DFT results

According to RPBE on r2SCAN geometries, Ti replacing Al in Ta2AlC in P63/mmc (remark: not checked against measurements) has a Ti impurity formation energy, referenced to bulk Ti and bulk Al of 0.46 eV.
At the PBEsol on HSE06 geometries level, a defect pair of Cu replacing Zn and Mg replacing Zn in wurtzite zinc(II) oxide (charge +1, spin 1, about C1 symmetry, nucleus: O with 1 Cu at 1.90 Å and 3 Zn at 2.04 to 2.05 Å, 1.9 Å from the atom with the most spin) shows an a_iso(¹⁷O) of -14.3 MHz, an A_dip(¹⁷O) (A∥ = A_iso + 2A_dip) of -13.2 MHz, a ¹⁷O quadrupole coupling constant of -3.17 MHz and a N↑ − N↓ in the atom's Voronoi cell of 0.204 electrons.
At the rev-vdW-DF2//r2SCAN+rVV10 level, the etch step COF2(g) → COF (on 1 As) + F (on 1 In) (COF2 breaking its C-F bond) on bare InAs(110) (1.57 nm² cell) (remark: not checked against measurements; a higher saddle may lie on the way; the path starts from an adduct; the saddle covers only a later part of the step) shows an intrinsic activation energy (relative to the adsorbed reactant) of 0.59 eV, a transition-state energy relative to the separated reactants of 0.26 eV and an E_a,overall (largest rise from any state to a later one) of 0.59 eV.
At the B3LYP-D4/C-PCM level, the first transition state in the aqueous cleavage of the Si-Si bond of SiH2(SiH3)-SiH3 (a cluster model of silicon) by HF (1 further explicit water, etchant at 1 mol/L, associative path; at this point: Si-F forms and H transfer) shows a silicon–silicon separation along the bond to the leaving group of 2.355 Å, an abs(ν_imag) of 193 cm-1, a length of the partially formed Si-F bond of 1.886 Å and an entering group–reaction centre–leaving group angle of 87 °.
According to hybrid DFT (HSE06), a defect pair of Mg replacing In and an In monovacancy in c-indium(III) oxide (ground-state configuration in each charge state) (remark: the supercell may bias an open shell's anisotropy; not checked against measurements) has a formation energy change ΔE_form of the defect in charge state 0 for a -1.5% hydrostatic change in cell volume of 1 meV, a formation energy change ΔE_form of the defect in charge state 0 for a +1.5% hydrostatic change in cell volume of -26 meV, a strain-induced change in formation energy of the defect in charge state 0, most favourable orientation, (001) biaxial strain of -2% of -158 meV, a strain-induced change in formation energy of the defect in charge state 0, most favourable orientation, (001) biaxial strain of +2% of -147 meV, a formation enthalpy change of the defect in charge state 0 with uniaxial loading along [110] to -1% strain, preferred orientation of -28 meV and a formation enthalpy change of the defect in charge state 0 with uniaxial loading along [110] to +1% strain, preferred orientation of -55 meV.
According to r2SCAN+rVV10, the band of the antisymmetric Si-C stretch of CH3 bonded to Si (mixed with the rock of CH3 bonded to Si; 2 modes per cell) at the reacting site after the step Si-H* + SiMe3(NMe2) → Si-SiMe3* + HNMe2 on Si(111) with each topmost Si atom capped by a single H (A_cell = 1.2 nm²) (remark: not checked against measurements; the product may have lower forms) has a surface-normal component of the infrared intensity per cell of 0.0 km/mol.
According to r2SCAN ΔSCF on r2SCAN+rVV10 geometries, an O atom (in C8H10O2Ru; bonded to C, and to Hf of the surface) of the adsorbed product of the step Ru(dmbd)(CO)3 → Ru(dmbd)(CO)2* + CO (dmbd = 2,3-dimethylbutadiene) on OH-terminated m-HfO2(-111) (terminal OH: 2.3 nm⁻², bridging OH: 2.3 nm⁻²) (θ = 0.76 nm⁻²) (remark: not checked against measurements; the product may have lower forms) has a core-level O 1s binding-energy shift (relative to O bonded to C in gaseous Ru(dmbd)(CO)3) of -1.20 eV, an initial-state part of the O 1s shift (relative to O bonded to C in gaseous Ru(dmbd)(CO)3) of 0.02 eV and a final-state (screening) part of the O 1s shift (relative to O bonded to C in gaseous Ru(dmbd)(CO)3) of -1.22 eV.
According to DFT (r2SCAN), an O atom (bonded to 3 Ga; 3.51 Å from the defect) at an O vacancy holding one H (charge -1; as H on metal; the missing O was bonded to 3 Ga; nearest metals Ga at 1.7 Å, Ga at 1.8 Å, Ga at 2.2 Å, Zn at 2.9 Å and Ga at 3.1 Å) in amorphous Ga-Zn oxide (Ga:Zn = 2:1) (remark: such values missed their lab check; a learned potential made the glass; metals trap two of the electrons) has a ¹⁷O quadrupole coupling constant (C_Q) of 5.89 MHz and a quadrupole asymmetry parameter η of 0.13.
At the DD-PBE0 on r2SCAN geometries level, Zr_i in amorphous InGaZnO4 (q = +4, mean over supercells) (remark: not checked against measurements; a learned potential made the glass; a lower path may be missing) shows an E_m for migration 10 Å away from the lowest-energy site of 4.06 eV.
According to HSE06 on r2SCAN geometries, a Ga atom (bonded to 5 O; to 4 O without the defect; 2.67 Å from the defect) at interstitial H (charge +1; as a hydroxyl; nearest metals Ga at 2.4 Å, Zn at 2.4 Å, Ga at 2.7 Å, Ga at 2.7 Å and Zn at 2.9 Å) in a-Ga-Zn-O (cation ratio Ga:Zn = 1:1) (remark: such values missed their lab check; a learned potential made the glass; includes a lasting rearrangement of the glass) has a ⁷¹Ga QCC (C_Q) of 20.7 MHz.
At the DFT (r2SCAN) level, a self-supporting film (orientation (001), thickness 1.17 nm) of tantalum arsenide (TaAs) in I41md (non-symmetric slab, 8 layers of atoms, tantalum-terminated upper face decorated with ordered nitrogen adatoms (8.4 nm⁻²), at 300 K, current parallel to the more resistive <100> axis in the film plane) (remark: not checked against measurements; for the clean film: a lower magnetic state may have been missed; for the clean film: magnetic here, unlike the bulk, perhaps spuriously) shows a ballistic conductance normalized to the clean-film value in the same crystallographic direction of 1.41.
At the HSE06 on r2SCAN+rVV10 geometries level, monoclinic (P21/c) HfO2 with Y on 6.25% of the cation sites and compensating vacancies on 1.56% of the O sites, with the dopants filling adjacent cation planes in turn, normal to the polar phase's c axis (stress-free, Hf30Y2O63 cell) (remark: not checked against measurements) shows a highest occupied electronic level measured from that of the polar Pca2_1 structure, with energies lined up at the anions of 0.02 eV and a conduction band edge relative to that of the polar Pca21 phase, with levels aligned at the anions of 0.38 eV.